Q: What does r2SCAN+rVV10, for the best-conducting or the mean polarisation give for RbB₄N₄ (space group P6̄m2)?
A: The photon energy at which the imaginary part of the interband dielectric function reaches 1 (highest-conductivity polarization or polarization average) is 5.23 eV and the first plasmon energy E_p (best-conducting or mean polarisation) is 1.75 eV.

Q: What does r2SCAN, for the best-conducting or the mean polarisation give for La₃Cu₂O₆ (space group I4/mmm)?
A: The photon energy at which the imaginary part of the interband dielectric function reaches 1 (highest-conductivity polarization or polarization average) is 2.30 eV and the first plasmon energy E_p (best-conducting or mean polarisation) is 1.47 eV.

Q: What does r2SCAN+rVV10, for the best-conducting or the mean polarisation give for In5SnO8 (space group F-43m)?
A: The photon energy at which the imaginary part of the interband dielectric function reaches 1 (highest-conductivity polarization or polarization average) is 1.05 eV and the first plasmon energy E_p (best-conducting or mean polarisation) is 0.67 eV.

Task: estimate the r2SCAN, for the best-conducting or the mean polarisation result for ZnSb₃O₈ (space group Immm).
Answer: photon energy at which the imaginary part of the interband dielectric function reaches 1 (highest-conductivity polarization or polarization average) 4.28 eV and first plasmon energy E_p (best-conducting or mean polarisation) 1.74 eV